Calculated properties

r²SCAN+rVV10 gives As8Ga9N in P31m (+1.6% biaxial strain parallel to (10-10)) a volume of 21.5 Å³/atom. HISS gives SrScAu2Ga2 in P-3m1 a volume of 21.7 Å³/atom. SCAN+rVV10 gives O6P2Ra in P-31m a volume of 12.0 Å³/atom. PBEsol predicts that MnNbTaW in Imm2 has a volume of 15.3 Å³/atom. r²SCAN predicts that Ti3SnH in Pm-3m has a volume of 14.4 Å³/atom. HSE06 predicts that CuScTe2 in P-42_1m has a volume of 25.2 Å³/atom. r²SCAN predicts that YGa4N5 in I4/m has a volume of 10.6 Å³/atom. rev-vdW-DF2 gives NSTa in R-3m a volume of 15.5 Å³/atom.